{"formula": "bare (0001)-oriented ruthenium surface", "case": "surface Ru atom (bonded to 9 Ru, and to C of the adsorbate; level with the adsorbate-free surface's top heavy atom; one of 3 alike) beside the adsorbed product of the step OMe* → O* + CH3* (earlier: OMe is adsorbed alone), coverage = 0.99/nm2", "xc": "r2SCAN ΔSCF on r2SCAN+rVV10 geometries", "remark": "the product may have lower forms", "Ru 3d5/2 core-level binding energy (CLBE, Fermi-level reference, aligned to one measured peak) [eV]": 279.80, "Ru 3d5/2 core-level shift with respect to the substrate line [eV]": -0.19, "initial-state term of ΔE_B(Ru 3d5/2) relative to the substrate line [eV]": -0.15, "final-state contribution to the Ru 3d5/2 core-level shift relative to the substrate peak [eV]": -0.04}